Simulation summary

Calculations on PbSn2O3 in P4/nmm (-1.5% uniaxial strain along [001]) with LDA yield a strain energy E<sub>s</sub> of 0.418 meV/atom and a σ<sub>uniaxial</sub> (tensile > 0) of -0.574 GPa.
With PBE+D3(BJ), we obtain for rhombohedral ordered AlTe<sub>0.5</sub>Se<sub>0.5</sub> in No. 160 an E<sub>form</sub> of -0.44 eV per atom.